InGaZnO4 (amorphous, low density, 5.24 g/cm³), H atom (neighbours Ga at 1.57 Å (which has 3 O); nearest O at 2.72 and 2.80 Å) at an O vacancy holding one H (charge -1; as H on metal; the missing O was bonded to 2 Ga and 2 Zn; nearest metals Ga at 1.8 Å, Zn at 2.5 Å, Ga at 2.9 Å, In at 3.3 Å and Zn at 3.5 Å); HSE06 on r²SCAN geometries (remark: such values missed their lab check, which had only other elements; a learned potential made the glass; it may ionize in a larger cell; metals trap two of the electrons, and in HSE06 such forms are almost never as stable as charge +1; includes a lasting rearrangement of the glass); quadrupolar coupling C_Q(²H): 0.074 MHz; EFG tensor asymmetry: 0.02